Computed values

## Sn at the Σ17 (530)[001] symmetric tilt grain boundary in bcc Mo, substituting for Mo 0.5 Å from the boundary plane, one solute atom per 0.87 nm²
r2SCAN results
remark: this method missed its lab check
segregation energy from a substitutional site in bulk Mo (negative if bound): -0.32 eV